First-principles data

According to r²SCAN, Ta2Pd in I4/mcm has an enthalpy of formation of -0.09 eV/atom.

According to PET-OMat-S (machine-learned potential), ordered Cd0.75Zn0.25Se0.75Te0.25 in Pm has an enthalpy of formation of -0.59 eV/atom.

At the r²SCAN level, ordered Ca0.5Sr0.5I0.5Cl1.5 in R3m shows an enthalpy of formation of -2.56 eV/atom.

At the GGA-PBEsol level, MgScAuPt in P4mm shows an enthalpy of formation of -0.88 eV/atom.

At the DFT-LDA level, Ge2Bi2O5 in P-3m1 shows an enthalpy of formation of -1.02 eV/atom.

At the r²SCAN+rVV10 level, Ta2CuPdAl2 in C2/m shows an enthalpy of formation of -0.40 eV/atom.

According to r²SCAN+D3(BJ)-ATM, Mg3HfZr2Ir3Al3 in Imm2 has an enthalpy of formation of -0.73 eV/atom.

At the PET-MAD-S 1.6 (machine-learned potential) level, Ti3Mo3IrCu in R3 shows an enthalpy of formation of -0.25 eV/atom.

According to GGA-PBEsol, HgP2 in C2/m has an enthalpy of formation of 0.32 eV/atom.

According to rMS-RPBEl, CuInSnTe3Se in P1 (remark: doubtful: it includes the strain energy of another functional's geometry) has an enthalpy of formation of -0.22 eV/atom.

According to vdW-DF3-opt2, ordered In0.125Ga0.125Al0.75N in P3m1 has an enthalpy of formation of -1.22 eV/atom.

At the PET-OMat-S (machine-learned potential) level, ordered ZrSe0.5S0.5 in Imma shows an enthalpy of formation of -1.33 eV/atom.

At the r²SCAN level, MgBeGe2As3P in P1 shows an enthalpy of formation of -0.28 eV/atom.

At the PET-OMAD-S (machine-learned potential) level, ordered Mg0.25Hg0.75Se0.75Te0.25 in Pmm2 shows an enthalpy of formation of -0.42 eV/atom.

At the r²SCAN level, K2CdSnCl6 in R-3 shows an enthalpy of formation of -1.65 eV/atom.

At the SOGGA level, SrLuPt2Ga2 in P-3m1 shows an enthalpy of formation of -0.91 eV/atom.

According to GGA-PBEsol, In2GaN3 in I-4m2 has an enthalpy of formation of -0.14 eV/atom.

According to r²SCAN, Be2Zn2Se3Te in R3m has an enthalpy of formation of -0.72 eV/atom.

At the HSE level, ScTiCu4In2 in P4/mmm shows an enthalpy of formation of -0.28 eV/atom.

According to HSE, CdTiTa in P4/nmm (remark: doubtful: it includes the strain energy of another functional's geometry) has an enthalpy of formation of -0.03 eV/atom.

According to HSE, V2Ta3 in R-3m has an enthalpy of formation of 0.01 eV/atom.

At the r²SCAN level, AgCaAsS4 in I-4 shows an enthalpy of formation of -0.69 eV/atom.

According to SOGGA, NiPtBr6 in R-3 (remark: not the ground state) has an enthalpy of formation of -0.39 eV/atom.

According to WC, InZnGa6 in P4/mmm (remark: doubtful: it includes the strain energy of another functional's geometry) has an enthalpy of formation of 0.05 eV/atom.